Calculated properties

Crystal & Symmetry & System & Functional & Density of states within about 0.4 eV of the Fermi level [states/eV per atom] \\
\hline
Sr$_{4}$Zn$_{2}$AlSi$_{5}$ & P$\bar{6}$m2, No. 187 & Sr$_{\mathrm{i}}^{0}$ defect, 36-atom simulation cell & HSE06 & 0.285 \\
Zr2VAl3 & R-3m & Ge substituting for Al, 1 in 12 & r²SCAN & 0.813 \\
ScTiSnN & P$\bar{3}$m1, No. 164 & Sn$_{\mathrm{Ti}}^{0}$ defect, 32-atom simulation cell & r²SCAN & 0.441 \\
Ca2Ni3CuGa4 & P-4m2 & neutral Ni vacancy (4-fold site), 30-atom cell & HISS & 0.389 \\